DFT results

compound	space group	case	method	remark	²⁹Si a_iso [MHz]	silicon-29 dipolar hyperfine coupling constant (A∥ − A_iso)/2 [MHz]
diamond cubic Si	Fd-3m	As on Si's site next to interstitial N, charge +1, spin 1/2, about C1 symmetry, nucleus: Si with 4 Si at 2.36 to 2.45 Å, 5.67 Å from the atom with the most spin	DD-PBE0 on HSE06 geometries	this charge is never the stable one; the isotropic part lacks core polarization	-83.8	-6.74